V_O with SH added, near the amorphous Al<sub>2</sub>O<sub>3</sub>/amorphous InGaZnO<sub>4</sub> interface, 0.6 Å into the amorphous Al2O3 from interface 1; r2SCAN meta-GGA (remark: one site in one model; one charge is only metastable; the glass itself may hold the carrier; the passivant doesn't stay bonded at the defect; includes a wider rearrangement of the stack; the same calculation in HSE06 missed its lab check); +2/+1 trap level above the valence band edge of amorphous InGaZnO<sub>4</sub> 0.09 eV
gas-phase reaction TeCl(NiPr2) → TeCl + NiPr2; a collision-limit estimate on ωB97M(2)//PBE0-D3(BJ) (remark: not checked against measurements; spin-orbit coupling is treated only roughly); log10 of the upper-bound first-order rate constant (s⁻¹) in the high-pressure limit at 200 °C -3.6; log10 of the upper-bound first-order rate constant (s⁻¹) in the high-pressure limit at 300 °C 0.3; log10 of the upper-bound first-order rate constant (s⁻¹) in the high-pressure limit at 400 °C 3.0
unsupported 5-cation-layer ZrO<sub>2</sub> (-111) slab cleaved from the monoclinic P21/c phase, with 1 H2O taken up on each face per 44 Å² cell; r2SCAN+rVV10 (remark: not checked against measurements; sensitive to the arrangement of H); abs. face-to-face vacuum-level offset 0.00 eV; ionization energy shift with respect to the bare film (referenced to the bulk band edge, average of both faces) -0.67 eV
bare copper(111), reaction HfCp(NMe2)3 → C11H22HfN3* + H* (by C-H scission; HfCp(NMe2)3 = (cyclopentadienyl)tris(dimethylamido)hafnium) at a full inhibitor layer of acetic acid (bound by AcOH → C2H3O2* + ½ H2; 6.7 per nm²), 1.48 nm² cell; optB88-vdW//r2SCAN+rVV10 (remark: not checked against measurements; a product has no bond to the surface, and might desorb; the inhibitors move aside, over an unknown barrier); ΔE, separated reactants → adsorbed products 0.66 eV
MoO(NH) adsorbed on Mo/N-terminated β-Mo2N(001); r2SCAN+rVV10//rev-vdW-DF2 (remark: the same calculation in rev-vdW-DF2 missed its lab check); ΔE<sub>f</sub> [Mo(s), NH<sub>3</sub>(g), H<sub>2</sub>O(g), H<sub>2</sub>(g) reference] -1.42 eV
a-Al<sub>2</sub>O<sub>3</sub> (7.2 OH/nm²), reaction O-[C4H11Si]* + MoCl5 → O-MoCl4* + [C4H11Si]Cl at a full inhibitor layer of butylsilane (bound by SiH3(nBu) + H* → SiC4H11* + H2; 2.7 per nm²), 1.11 nm² cell, gas at 10 Pa; transition-state theory on optB88-vdW//r2SCAN+rVV10 (remark: not checked against measurements; an unconfirmed saddle; one patch of a glass that a learned potential made; the separated products may be too high; the slab has a lower form; with estimated vibrations); log10 of the site-normalized net reaction rate in s⁻¹ at 250 °C, with competing channels neglected 2.0; log10 of the site-normalized net reaction rate in s⁻¹ at 400 °C, with competing channels neglected 1.2; log10 of the site-normalized net reaction rate in s⁻¹ at 550 °C, with competing channels neglected 0.7
aluminum nitride (AlN), Be<sub>Al</sub> defect, charge -1; r2SCAN meta-GGA; d(Be–N) to the closest N atom 1.83 angstrom; bond-stretching force constant k between Be and its nearest N neighbor 1.0 eV/Å²; d(Be–N) for the 2nd–4th nearest N atoms 1.84 angstrom; radial force constant k<sub>r</sub> between Be and each of the 2nd to 4th closest neighbouring N atoms 0.7 eV/Å²
cobalt–osmium neutral-atom pair in isolation, lowest electronic state found, head-on collision, by centre-of-mass energy; scalar-relativistic CCSD(T) (remark: not checked against measurements; lacks spin-orbit coupling, which matters here; less sure, as one determinant describes the pair poorly); r<sub>min</sub>(E = 1 eV) 1.731 angstrom; r<sub>min</sub>(E = 3 eV) 1.651 angstrom